Formula; Space group; Theory; Mean distance from the Sr site to its 6 nearest neighbours [Å]
Sr4AsI5; C2/m, #12; HSE06; 3.302
Sr2V2O7; C2/m, #12; r2SCAN; 2.510
Sr2P2O7; C2/m; HSE06; 2.514
SrLa2TiO6; C2/m, #12; HSE06; 2.436